monoclinic K2NaBP2 (C2/m, monoclinic)
functional: DD-r2SCANH
calculated E_g: 3.29 eV

tetragonal VMn2Al5 (I4/mmm, tetragonal), (100) slab, 3.8 Å film
functional: PBEsol
remark: doubtful
calculated E_g: 0.00 eV

trigonal TeAsCl (P3m1, trigonal), isolated sheet, 1 layer
functional: HSE06+D3(BJ)
calculated E_g: 2.35 eV

MoRu2Ni, (100) film, about 8 Å thick ({11-20} on the underlying hexagonal axes), with Pt for the outermost Ni
functional: HSE06
calculated E_g: 0.00 eV

monoclinic Nb2CrW2 (C2/m, monoclinic)
functional: rMS-RPBEl
calculated E_g: 0.00 eV

monoclinic La6Ru2Zn (C2/m, monoclinic), (010) slab, 5.2 Å film
functional: r²SCAN
calculated E_g: 0.00 eV

BaZnGe3 (I4mm)
functional: EV93
calculated E_g: 0.00 eV

monoclinic VSn2S2Se4 (Cm, monoclinic)
functional: rVV10
calculated E_g: 0.00 eV

hexagonal Rb3OI (P6_3/mmc, hexagonal), (11-20) slab, 7.7 Å film
functional: HSEsol+SOC
calculated E_g: 2.06 eV

trigonal RhNi3Se8 (P-3m1, trigonal), isolated sheet, 1 layer
functional: PBEsol+DMFT
calculated E_g: 0.00 eV

cubic La2InGa (Fm-3m, cubic)
functional: r²SCAN
calculated E_g: 0.00 eV

W3Mo (P4/nmm), (100) surface, 6.3 Å film
functional: HSE06
calculated E_g: 0.00 eV